First-principles data

[r2SCAN] AlAs in F-43m, sheared along [110] on (001), cell otherwise free to relax (remark: not checked against measurements): shear strain (engineering) at peak stress = 31.5 %
[PBEsol] Cu6Sn5 in C2/c, η′-phase structure, axes b < c < a, β = 98°, in shear on (110) along [1-10], other stresses relaxed (remark: not checked against measurements; earlier instabilities weren't tested): shear strain (engineering) at peak stress = 17.5 %